{"formula": "Ba3P14", "sg": "P21/c", "case": "at 300 K", "xc": "DFT (r2SCAN)", "median mean free path Λ of thermal energy carriers [nm]": 15, "median speed of heat-carrying phonons [km/s]": 1.7, "median relaxation time of heat-carrying phonons [ps]": 8.6}
{"formula": "rhombohedral Ti2FeNiSb2", "sg": "R3m, rhombohedral", "case": "at 600 K", "xc": "DFT (r2SCAN)", "median mean free path Λ of thermal energy carriers [nm]": 40, "median speed of heat-carrying phonons [km/s]": 3.1, "median relaxation time of heat-carrying phonons [ps]": 11}
{"formula": "SnSeS", "sg": "C2/m", "case": "at 600 K", "xc": "r2SCAN+rVV10", "median mean free path Λ of thermal energy carriers [nm]": 25, "median speed of heat-carrying phonons [km/s]": 2.6, "median relaxation time of heat-carrying phonons [ps]": 8.9}
{"formula": "tetragonal Hf2FePtBi2", "sg": "I-42d, tetragonal", "case": "at 300 K", "xc": "DFT (r2SCAN)", "median mean free path Λ of thermal energy carriers [nm]": 53, "median speed of heat-carrying phonons [km/s]": 2.0, "median relaxation time of heat-carrying phonons [ps]": 25}